Simulation summary

crystal	system	method	remark	result
reaction Mo(C6H6)2* → Mo(cyclo[CCHCHCHCHCH])(C6H6)* + H* on Mo(110) precovered with 9.1 NH per nm²	slab area 1.75 × 10⁻¹⁴ cm² per cell	RPBE//rev-vdW-DF2	the barrier may be too high, as the path starts above the reactants' lowest state; the layer rearranges into a higher form than its reference, and a lower one may exist; any barrier to entering the layer is left out	ETS − E(gas-phase reactant) 1.75 eV
reaction Ru(PhEt)(chd)* → Ru(cyclo[CH2CHCHCHCHCH])(PhEt)* + H* on Ru(0001) precovered with 7.5 O per nm²	1.59 nm² cell, PhEt: ethylbenzene, chd: 1,3-cyclohexadiene	optB88-vdW//rev-vdW-DF2	the same calculation in rev-vdW-DF2 missed its lab check on clean surfaces' barriers; any barrier to entering the layer is left out	ETS − E(gas-phase reactant) -1.27 eV
bond-breaking step RhCl(CO)₂* → Rh(CO)₂* + chlorine adatom on rhodium (111) with a preadsorbed NH density of 6.0 nm⁻²	slab area 1.01 × 10⁻¹⁴ cm² per cell	RPBE//rev-vdW-DF2	the barrier may be too high, as the path starts above the reactants' lowest state; the saddle has no imaginary mode on a rigid slab	ETS − E(gas-phase reactant) -0.95 eV; transition-state destabilisation relative to the clean surface, both energies referenced to the gas (positive = less stable) 0.78 eV